Simulation summary

compound & symmetry & case & functional & remark & result \\
\hline
(100) YRu$_2$Ge$_2$ surface & #139 & d$_{slab}$ = 8.4 Å & hybrid DFT (HSE06) & - & theoretical E$_g$ 0.00 eV \\
Ge$_2$Sb$_4$SeTe$_7$ & #6 & neutral selenium antisite on the antimony site (site 1 of 4), 28 atoms per supercell, pure elements as reference & r2SCAN+rVV10 & - & energy of formation 0.80 eV \\
Cd$_4$Zn$_4$Se$_7$Te & #156 & silver substitutional on cadmium (site 3 of 4), 1 out of 12 & DFT (r2SCAN) & - & substitution energy E$_{sub}$ 0.99 eV \\
Ba$_2$MgAu$_4$Si$_3$ & #115 & neutral interstitial nitrogen, 40-atom simulation cell & optB88-vdW & - & electronic density of states near the Fermi level (within about 0.4 eV) 0.393 states/eV per atom \\
(010) CoPdAu$_2$Sn$_4$ surface & #12 & d$_{slab}$ = 10.3 Å & TASK & - & theoretical E$_g$ 0.00 eV \\
Sr$_2$Mg$_2$SiGe & #99 & neutral interstitial nitrogen, 24-atom simulation cell & DFT (PBEsol) & - & electronic density of states near the Fermi level (within about 0.4 eV) 0.251 states/eV per atom \\
Ti$_5$O$_2$ & #15 & - & hybrid DFT (HSE06) & doubtful: it includes the strain energy of another functional's geometry & formation energy per atom -1.65 eV per atom \\
TiGe3O8 & Pmmm & Al substituting for Ge (site 2 of 3), 1 in 9 & DFT (r2SCAN) & - & substitution energy E$_{sub}$ -1.95 eV \\
TiTa$_2$Mo$_3$ & #123 & - & DFT (r2SCAN) & - & unit cell dimension a 3.205 Å; c-axis lattice parameter 9.586 Å \\
rhombohedral UCdO$_4$ & - & gallium substitutional on cadmium, 1 out of 4 & hybrid DFT (HSE06) & doubtful: it includes the strain energy of another functional's geometry & substitution energy E$_{sub}$ -0.07 eV \\
FePt$_4$Ni$_4$ & #139 & - & r2SCAN+rVV10 & - & electronic density of states near the Fermi level (within about 0.4 eV) 0.704 states/eV per atom; spin polarisation of the electronic states near the Fermi level -50.50 %; largest single-site spin moment (m$_{max}$) 3.362 Bohr magnetons \\
Ge$_3$Si$_2$C & #156 & gallium substitutional on silicon (site 1 of 2), 1 out of 18 & HISS & - & electronic density of states near the Fermi level (within about 0.4 eV) 0.049 states/eV per atom \\
(010) RuIrCo$_3$ surface & #44 & d$_{slab}$ = 7.1 Å & hybrid DFT (HSE06) & doubtful & WF 4.41 eV \\
CsCl-type TiCo & - & bismuth substitutional on titanium, 1 out of 16 & r2SCAN+rVV10 & - & electronic density of states near the Fermi level (within about 0.4 eV) 0.602 states/eV per atom; spin polarisation of the electronic states near the Fermi level 67.82 %; net spin magnetic moment per cell 15.88 Bohr magnetons; largest single-site spin moment (m$_{max}$) 1.466 Bohr magnetons \\
Sc$_2$GaAl$_3$N$_6$ & #99 & titanium substitutional on scandium (site 1 of 2), 1 out of 8 & DFT (PBEsol) & - & substitution energy E$_{sub}$ 0.34 eV \\
Al$_7$As$_4$Sb$_3$ & #8 & neutral arsenic antisite on the antimony site (site 3 of 3), 28 atoms per supercell, pure elements as reference & optB88-vdW & doubtful: it includes the strain energy of another functional's geometry & energy of formation -0.79 eV \\
MgZn2SnSe4 & I-42m & - & PET-OMAD-S (machine-learned potential) & doubtful: the cell and its end members may not have kept one structure & mixing enthalpy with respect to I$\bar{4}$2m Zn$_3$SnSe$_4$ and I$\bar{4}$2m Mg$_3$SnSe$_4$ 11.92 meV/atom \\
Cs2NbSeCl5 & I4mm & - & PET-OMAD-S+D3(BJ) (machine-learned potential) & - & formation energy per atom -1.67 eV per atom \\
(11$\bar{2}$0) PdNiF$_6$ surface & #148 & d$_{slab}$ = 9.8 Å & HISS & - & theoretical E$_g$ 3.87 eV \\
CsClF$_2$ & #58 & - & DFT (PBEsol) & - & polycrystalline transverse sound velocity 0.981 km/s; Debye temperature derived from elastic moduli 111.0 K \\
In$_2$Ga$_2$Al$_3$N$_7$ & #160 & neutral vacant indium site (site 1 of 2), 42-atom simulation cell & DFT (PBEsol) & - & theoretical E$_{gap}$ (HOMO-LUMO) 0.000 eV \\
diiron silicide & #164 & - & SOGGA & - & net magnetization 0.67 Bohr magnetons per atom \\
SrMg2Ag4 & I4/mmm & (100) surface, 14.3 Å film & HISS & - & electronic density of states near the Fermi level (within about 0.2 eV) 0.375 states/eV per atom \\
BaSrAu$_4$ & #191 & neutral strontium antisite on the barium site, 24-atom simulation cell & r2SCAN+D4 & - & electronic density of states near the Fermi level (within about 0.4 eV) 0.323 states/eV per atom \\
(100) CaPt$_2$Ga$_2$ surface & #139 & d$_{slab}$ = 4.1 Å & MS-B86bl & doubtful & electronic density of states near the Fermi level (within about 0.2 eV) 0.589 states/eV per atom \\
Zr6FeGa2 & P-62m & - & DFT (PBEsol) & doubtful: the average over energy may be far from the value at the Fermi level itself, and can even change the other way & electronic density of states near the Fermi level (within about 0.4 eV) 1.058 states/eV per atom \\
hafnium germanate & #88 & - & r2SCAN+D3(BJ)-ATM & - & theoretical widest band gap in the vicinity of the Fermi level 4.997 eV; theoretical E$_{gap}$ (HOMO-LUMO) 4.997 eV \\
BaRhO$_6$I & #149 & - & DFT (r2SCAN) & - & theoretical E$_g$ 2.07 eV \\
La$_2$CuZn$_4$Ga$_3$ & #115 & - & SCAN+rVV10 & - & electronic density of states near the Fermi level (within about 0.4 eV) 0.436 states/eV per atom \\
Ti2Ru3Al & P4/mmm & (110) surface, 8.6 Å film & PBEsol+DMFT & - & maximum long-time d-shell magnetic moment in the paramagnetic phase 0.123 Bohr magnetons; max. d-shell μ$_{inst}$ 1.563 Bohr magnetons; QP mass enhancement 1.136 \\
(101) Ti$_4$NiBi$_2$ surface & #140 & d$_{slab}$ = 10.8 Å & DFT (r2SCAN) & - & electronic density of states near the Fermi level (within about 0.2 eV) 0.643 states/eV per atom; spin polarisation of the electronic states near the Fermi level 72.63 %; largest single-site spin moment (m$_{max}$) 0.869 Bohr magnetons \\
Au$_2$Ga$_2$Sn & #194 & silicon substitutional on gallium, 1 out of 12 & TM & doubtful: it includes the strain energy of another functional's geometry & substitution energy E$_{sub}$ 0.58 eV \\